First-principles data

crystal & space group & functional & r2SCAN-calculated ε$_{inf}$ \\
\hline
Ba6ThO8 & Fm-3m & r²SCAN & 3.57 \\
tetragonal Zr$_{3}$TiO$_{8}$ & I$\bar{4}$2m & r²SCAN & 5.26 \\